Q: What does r2SCAN on HSE06 geometries give for Ga on Al's site next to a vacancy of Al in wurtzite AlN (space group P63mc) (charge 0, spin 3/2, about Cs symmetry, nucleus: Al with 4 N at 1.87 to 1.89 Å, 1.88 Å from the atom with the most spin, mean of 2 alike) (remark: the isotropic part lacks core polarization)?
A: The ²⁷Al isotropic hyperfine coupling constant is -7.55 MHz and the b(²⁷Al) = (A∥ − A_iso)/2 is 0.39 MHz.

Q: What does DD-PBE0 on HSE06 geometries give for F_{O}-F_{O} in corundum (Al₂O₃) (charge +1, spin 1/2, about C2 symmetry, nucleus: Al with 4 O at 1.80 to 1.99 Å, with the most spin, mean of 2 alike) (remark: this charge is never the stable one; the isotropic part lacks core polarization)?
A: The ²⁷Al isotropic hyperfine coupling constant is 609 MHz and the b(²⁷Al) = (A∥ − A_iso)/2 is 24.9 MHz.